PbMgSe2 [Amm2] (on the lattice of PbCdSe2) was studied in evGW0@r²SCAN, where its calculated smallest direct gap equals 1.710 eV. ZrTiFe2Ir2Ga2 [I-4] was studied in PET-OMat-S (machine-learned potential), where its formation energy equals -0.49 eV/atom. TaMo₃S₇Te [P3m1] was studied in HSE06+D3(BJ), where its calculated band gap equals 0.00 eV. Within DFT (r2SCAN), Hg₃Zn₃Se₄Te₂ [P3m1] (+3% (0001) biaxial strain) is found to have a lattice constant a of 4.410 Å, a lattice constant c of 20.69 Å, a density of 6.526 g/cm³, a mean distance to the nearest neighbour of 2.592 Å, a shortest distance from Te to its first shell of neighbours of 2.646 Å and a longest distance from Te to its first shell of neighbours of 2.799 Å. MoAlO₂ (molybdenum aluminum oxide) [R3̄m] (under 8 GPa) was studied in DFT-PBEsol, where its calculated band gap equals 0.00 eV. kesterite copper zinc silicon sulfide (lattice fixed to that of Cu₂ZnGeS₄) was studied in DFT (r2SCAN), where its bulk modulus equals 74 GPa. ScFeAl2 [Cmcm] (spins alternating (100) planes) was studied in DFT-PBEsol, where its volume equals 15.6 Å³/atom. Rb₂AgHoF₆ (rubidium silver holmium fluoride) [I4/m] was studied in DFT-PBEsol, where its lattice constant a equals 6.281 Å, its lattice constant c equals 9.194 Å, its density equals 5.107 g/cm³ and its mean distance to the nearest neighbour equals 2.326 Å. Within DFT-PBEsol, Cr3Pd [Pm-3n] is found to have a shear modulus (Hill average) of 68.46 GPa, a Young's modulus (Hill average) of 188.8 GPa, an elastic constant C11 of 432.8 GPa, an elastic constant C12 of 174.4 GPa, an elastic constant C44 of 43.46 GPa and a Poisson's ratio (Hill average) of 0.379. MnZnCu₂Te₄ (manganese zinc copper telluride) [P4̄2m] was studied in hybrid DFT (HSE06) (remark: not the ground state), where its largest spin moment on one atom equals 4.268 μB. the Au-Ag compound Au₄Ag [I4/m] was studied in DFT (r2SCAN), where its volume equals 17.5 Å³/atom. LiO₂I [P4₂/ncm] was studied in PBEsol+D3, where its calculated band gap equals 0.59 eV.